Computed values

1. Hf6CoGa2 (P-62m): DFT-PBEsol (remark: doubtful: two programs disagree under PBEsol) extinction coefficient at 589 nm 2.928, extinction coefficient at 193 nm 2.267
2. SrCu$_2$GeS$_4$ (P3$_2$21): DFT-r2SCAN (remark: doubtful: two programs disagree under PBEsol) extinction coefficient at 589 nm 0.323
3. In$_5$GaAs$_3$Sb$_3$ (Pmm2): mBEEF (remark: doubtful) extinction coefficient at 589 nm 1.326
4. VPt$_8$ (I4/mmm): DFT-PBEsol (remark: doubtful: two programs disagree under PBEsol) extinction coefficient at 589 nm 5.443
5. In$_3$PAsSb (Pm), under uniaxial strain of -2.4% in the [100] direction: DFT-HSE06 (remark: doubtful) extinction coefficient at 589 nm 0.648
6. TiCoSi (Pnma): DFT-PBEsol (remark: doubtful: two programs disagree under PBEsol) extinction coefficient at 589 nm 3.480
7. Ti$_4$N$_5$ (I4/m), shear strain of +5.4% between the [110] and [001] directions: DFT-PBEsol (remark: doubtful: two programs disagree under PBEsol) extinction coefficient at 589 nm 1.986
8. W$_3$MoO$_{12}$ (I4mm): DFT-PBEsol (remark: doubtful) extinction coefficient at 589 nm 0.593
9. Lu3ScSb4 (Pm-3m): DFT-PBEsol (remark: doubtful) extinction coefficient at 589 nm 2.193
10. In$_4$Ga$_3$AlP$_8$ (P-4m2): DFT-HSE06 (remark: doubtful) extinction coefficient at 589 nm 0.001, refractive index at 193 nm 1.832
11. KRuBi$_2$O$_6$ (R3): DFT-PBEsol (remark: doubtful) extinction coefficient at 589 nm 0.904
12. Ag$_2$Bi$_2$ZrO$_4$Se$_2$ (I4/mmm): BEEF-vdW (remark: doubtful) extinction coefficient at 589 nm 0.706
13. In$_2$Al$_2$PAs$_3$ (Cmmm): rMS-RPBEl (remark: doubtful) extinction coefficient at 589 nm 2.015
14. oxygen (P4$_2$/mnm), 6 GPa: sX-LDA extinction coefficient at 589 nm 0.000, extinction coefficient at 193 nm 0.000
15. BeHg$_3$S$_4$ (P-43m): DFT-HSE06 (remark: doubtful: the k-mesh, or the interpolation on it, may be too coarse) extinction coefficient at 589 nm 0.171
16. In4Al2Sb3As3 (P-4m2), -2.4% biaxial strain in the (001) plane: M08-HX (remark: doubtful) extinction coefficient at 589 nm 0.000